Simulation summary

With DFT (PBEsol), we obtain for an individual molybdenum adatom on the surface of monolayer 1T-HfSe₂ (remark: the same calculation in r2SCAN+rVV10 missed its lab check on metal adatoms) an adsorption energy referenced to the isolated gas-phase atom (negative if bound) of -4.299 eV. Calculations on a single Ir adatom on Pt(111) with both in-plane lattice constants reduced by 1.5% with r2SCAN+rVV10 (remark: this method missed its lab check on metal adatoms; the program warned about an electronic state) yield an adsorption energy referenced to the isolated gas-phase atom (negative if bound) of -4.773 eV. Calculations on a single Ta adatom on bare NiSi(010), in the setting Pnma, whose b is the shortest axis with r2SCAN+rVV10 (remark: this method missed its lab check on metal adatoms; the adatom is only metastable, as it can enter the surface; a lower site may have been missed; the adatom is metastable, as it's lower once it enters or rearranges the surface; the thin slab distorts; the surface is metastable, as it has a lower form) yield an adsorption energy referenced to the isolated gas-phase atom (negative if bound) of -7.633 eV. With r2SCAN+rVV10, we obtain for isolated Co_ad on Ir(111) with a 1/4 ML C adlayer (remark: this method missed its lab check on metal adatoms; the added element's arrangement is assumed) an adsorption energy referenced to the isolated gas-phase atom (negative if bound) of -6.020 eV. With RPBE, we obtain for a single Mo adatom on Al(111) with Mn in a quarter of its top layer (remark: the same calculation in r2SCAN+rVV10 missed its lab check on metal adatoms; the adatom is metastable, as it's lower once it enters or rearranges the surface; the adatom is partly embedded, or the surface buckles under it; the added element's arrangement is assumed) an adsorption energy referenced to the isolated gas-phase atom (negative if bound) of -4.271 eV. Calculations on an individual W atom on the (0001) surface of Os with r2SCAN+rVV10 (remark: this method missed its lab check on metal adatoms) yield an adsorption energy referenced to the isolated gas-phase atom (negative if bound) of -7.016 eV. Calculations on a single Mn adatom on Cu(100) with both in-plane lattice constants reduced by 3% with DFT (PBEsol) (remark: the same calculation in r2SCAN+rVV10 missed its lab check on metal adatoms) yield an adsorption energy referenced to the isolated gas-phase atom (negative if bound) of -3.036 eV. Calculations on a single Cu adatom on one pseudomorphic layer of Ru grown on W(110) with r2SCAN+rVV10 (remark: this method missed its lab check on metal adatoms; the slab's magnetism may be an artefact; the clean slab's structure differs between functionals; the added element's arrangement is assumed) yield an adsorption energy referenced to the isolated gas-phase atom (negative if bound) of -6.019 eV. With r2SCAN+rVV10, we obtain for a single V adatom on Au(100) (remark: this method missed its lab check on metal adatoms) an adsorption energy referenced to the isolated gas-phase atom (negative if bound) of -3.793 eV. Calculations on an individual gold adatom on the surface of monolayer 1T-PtSe₂ with rev-vdW-DF2 (remark: the same calculation in r2SCAN+rVV10 missed its lab check on metal adatoms) yield an adsorption energy referenced to the isolated gas-phase atom (negative if bound) of -1.469 eV. Calculations on a single Mg adatom on Ta(110) with r2SCAN+rVV10 (remark: this method missed its lab check on metal adatoms) yield an adsorption energy referenced to the isolated gas-phase atom (negative if bound) of -2.382 eV. Calculations on an isolated Al adatom on the bare GaAs(110) surface with DFT (PBEsol) (remark: the same calculation in r2SCAN+rVV10 missed its lab check on metal adatoms) yield an adsorption energy referenced to the isolated gas-phase atom (negative if bound) of -2.522 eV.